FeSb (P6_3/mmc, #194) | GGA-PBEsol (remark: not the ground state) | density: 8.832 g/cm³ | mean distance to the nearest neighbour: 2.534 Å | lattice constant a: 3.948 Å | lattice constant c: 4.947 Å | mean distance from the Fe site to its 8 nearest neighbours: 2.563 Å [observed: density = 8.05 g/cm³ (hexagonal, X-ray diffraction), a = 4.06, c = 5.13 Å (NiAs type)]
Hf2Ge (I4/mcm, #140), +0.75% (001) biaxial strain | r²SCAN | density of states within about 0.2 eV of the Fermi level: 0.358 states/eV per atom | energy relative to the unstrained cell: 2.118 meV/atom | mean in-plane stress, positive in tension: 2.165 GPa
HfTaNbN3 (I4mm) | GGA-PBEsol | formation energy: -1.4 eV per atom
rock-salt HfC (Fm-3m, #225), uniaxial ε_[001] = +3%, ε_⊥ = 0 | PET-OMAD-S (machine-learned potential) (remark: without LO-TO splitting) | highest zone-center phonon frequency: 398 cm⁻¹
BeTe (F-43m, #216), -0.8% (001) biaxial strain | GFN1-xTB (tight binding) | energy relative to the unstrained cell: 1.309 meV/atom | mean in-plane stress, positive in tension: -1.245 GPa
AlB2-type ZrB2, at a pressure of 2.5 GPa | r²SCAN | resistivity from phonons at 300 K (in the basal plane): 4.673 μΩ cm | resistivity from phonons at 300 K (along c): 5.712 μΩ cm | electron-phonon coupling constant λ: 0.125 | electrons' mean free path at 300 K: 48.87 nm [observed: ZrB2 (AlB2 type, P6/mmm) at ambient pressure: resistivity = 9.2 μΩ cm (293 K); ZrB2 (P6/mmm) at ambient pressure: resistivity = 9 μΩ cm]
PbMgSe2 (R-3m) | GGA-PBEsol | density: 6.642 g/cm³ | mean distance to the nearest neighbour: 2.837 Å | lattice constant a: 4.075 Å | lattice constant c: 20.32 Å | mean distance from the Mg site to its 6 nearest neighbours: 2.770 Å
V3Nb (Fm-3m, #225) | GGA-PBEsol | density of states within about 0.4 eV of the Fermi level: 1.558 states/eV per atom | shear modulus (Hill average): 29.06 GPa | Young's modulus (Hill average): 82.93 GPa | highest zone-centre vibration of the computed cell: 254.9 cm⁻¹ | energy of mixing from V and Nb in the Im-3m structure: 54.77 meV/atom | Poisson's ratio (Hill average): 0.427